First-principles data

Q: What does DFT-PBEsol give for Sc2In2AlN5 (space group I4mm) (+2.4% uniaxial strain along [001]) (remark: doubtful: the gap is so narrow that the bands may be crossed or inverted)?
A: The calculated direct band gap is 0.495 eV.